Calculations on Ir-site Ru at the energy barrier top for 1/6[11-2] shear on (111) in Ir (Fm-3m) with r2SCAN (remark: not checked against measurements) yield a ΔE_seg (site adjacent to the fault plane, nearest position, negative = segregation favored) of 0.060 eV, a minimum segregation energy among sites near the fault, negative if attractive of -0.039 eV and a Δγ per 1% of sites (dilute random solution estimate) of 1.0 mJ/m².